DFT results

amorphous Si4O5N2, one CH4 molecule, at one cell's bottleneck, in a ring of 6 Si, 1 N and 5 O atoms, centred 2.07 Å from the nearest atom of the undisturbed glass, closest contact H to O 1.82 Å / rev-vdW-DF2 on r²SCAN+rVV10 geometries (remark: not checked against measurements; a learned potential made the glass) / percolation barrier for permeation through the glass, measured from the free gas 3.39 eV / ETS − E_min for diffusion (TS: highest point of the easiest path through the glass, min: lowest-energy site) 3.28 eV
non-crystalline SiOCN with 11 atom % H (represented by Si40O40N18C10H14), one CO2 molecule, bottleneck in one amorphous cell, ringed by 10 Si, 3 C and 7 O atoms, centred 1.48 Å from the closest atom of the unperturbed matrix, shortest contact d(O–H) = 2.06 Å / r²SCAN on r²SCAN+rVV10 geometries (remark: not checked against measurements; the glass is a bond-switching model; for the intact gas, which may also react with the glass) / percolation barrier for permeation through the glass, measured from the free gas 0.97 eV / ETS − E_min for diffusion (TS: highest point of the easiest path through the glass, min: lowest-energy site) 1.21 eV